Task: estimate the r²SCAN with HSE06 band edges result for Mg on Lu's site in Lu2Sn2O7 [Fd-3m] (in the growth that favours it most).
Answer: defect formation energy ΔH_D,q (q = +2, E_F = E_V) 1.51 eV, defect formation energy ΔH_D,q (q = 0, E_F = E_V) 2.40 eV and defect formation energy ΔH_D,q (q = -1, E_F = E_V) 3.20 eV